DFT results

We ran DFT-HSE06 on arsenic incorporated on the germanium sublattice in monoclinic GeNb2O6 (Cc, monoclinic) (remark: further charges may be stable) and found that its (+/0) CTL above the VBM is 2.34 eV and its (+/0) CTL below the CBM is 0.35 eV.
When nitrogen incorporated on the selenium sublattice in orthorhombic Cu3NbS2Se2 (Cmm2, orthorhombic) is calculated with r²SCAN with HSE06 band edges (remark: further charges may be stable), the (0/-) CTL above the VBM is 0.32 eV and the (0/-) CTL below the CBM is 2.00 eV.
We ran DFT-r2SCAN on a vacancy on the indium sublattice paired with silicon incorporated on the indium sublattice in zinc-blende indium monophosphide (remark: Si_In–v_In(+1) can rearrange into a lower defect; the host may rearrange around Si_In–v_In(+1); Si_In–v_In can rearrange into a lower defect) and found that its (+/0) CTL above the VBM is -0.10 eV.
We ran DFT-r2SCAN on an arsenic substitutional paired with an aluminum substitutional in cubic diamond (carbon) and found that its (2+/+) CTL above the VBM is 0.13 eV and its (+/0) CTL above the VBM is 0.76 eV.
When a vacancy on the tin sublattice in kesterite AgCuSe4SnZn is calculated with r²SCAN+rVV10 with HSE06 band edges (remark: further charges may be stable), the (2+/+) CTL above the VBM is 0.18 eV, the (2+/+) CTL below the CBM is 0.60 eV, the (+/0) CTL above the VBM is 0.34 eV and the (+/0) CTL below the CBM is 0.45 eV.
When a vacancy on the silver sublattice in monoclinic AgGaTe3Zn (Cm, monoclinic) is calculated with DFT-HSE06, the (0/-) CTL above the VBM is 0.03 eV and the (0/-) CTL below the CBM is 0.94 eV.
When chlorine incorporated on the sulfur sublattice in triclinic AgBiP2S6 (P-1, triclinic) (Wyck. 2i, x/a = 0.18, y/b = 0.82, z/c = 0.08) is calculated with r²SCAN+rVV10 with HSE06 band edges, the (+/-) CTL above the VBM is 1.49 eV and the (+/-) CTL below the CBM is 0.42 eV.
We ran DFT-r2SCAN on carbon incorporated on the nitrogen sublattice paired with carbon incorporated on the boron sublattice in cubic boron nitride (BN) (F-43m, cubic) (remark: at or just beyond a band edge in HSE06) and found that its (0/2-) CTL above the VBM is 5.29 eV.
When C on O's site in beta-HfMo2O8 (C2/c) (site 8f at 0.15 0.16 0.94) is calculated with DFT-HSE06, the (4+/2+) CTL above the VBM is 2.68 eV, the (4+/2+) CTL below the CBM is 1.69 eV, the (2+/+) CTL above the VBM is 3.05 eV, the (2+/+) CTL below the CBM is 1.33 eV, the (+/0) CTL above the VBM is 3.56 eV and the (+/0) CTL below the CBM is 0.82 eV.
We ran DD-RSH-CAM on a vacancy on the phosphorus sublattice in monoclinic P3Sr (C2/m, monoclinic) (Wyck. 4i, x/a = 0.33, y/b = 0, z/c = 0.34) (remark: further charges may be stable) and found that its (+/0) CTL above the VBM is 0.95 eV and its (+/0) CTL below the CBM is 0.03 eV.
We ran r²SCAN+rVV10 with HSE06 band edges on a native selenium interstitial in monoclinic GeSSe (P2_1/c, monoclinic) and found that its (+/0) CTL above the VBM is 0.49 eV and its (+/0) CTL below the CBM is 2.12 eV.
When yttrium incorporated on the zirconium sublattice paired with lanthanum incorporated on the zirconium sublattice in monoclinic zirconium(IV) oxide (P2_1/c, monoclinic) is calculated with PBE0 (remark: the host may rearrange around La_Zr–Y_Zr(+2); the host may rearrange around La_Zr–Y_Zr(+1)), the (2+/+) CTL above the VBM is 0.76 eV.
We ran DD-RSH-CAM on Se vacancy in Sc4SeS5 (C2/m) (remark: further charges may be stable) and found that its (2+/+) CTL above the VBM is 1.21 eV, its (2+/+) CTL below the CBM is 0.07 eV, its (+/0) CTL above the VBM is 1.26 eV and its (+/0) CTL below the CBM is 0.02 eV.
When a vacancy on the bromine sublattice in orthorhombic Bi4BrNbO8 (Pbcn, orthorhombic) is calculated with DFT-HSE06 (remark: By its imaginary polar vibration the perfect crystal would distort at 0 K, and these numbers are for the undistorted form), the (+/0) CTL above the VBM is 2.79 eV and the (+/0) CTL below the CBM is 0.00 eV.
When a hydrogen interstitial defect in monoclinic Bi3LaSe6 (P2_1/m, monoclinic) is calculated with DD-RSH-CAM, the (+/-) CTL above the VBM is 1.20 eV and the (+/-) CTL below the CBM is 0.39 eV.
We ran DFT-HSE06 on As on Si's site next to interstitial Cl in diamond cubic Si (Fd-3m) and found that its (2+/0) CTL above the VBM is 0.46 eV and its (2+/0) CTL below the CBM is 0.68 eV.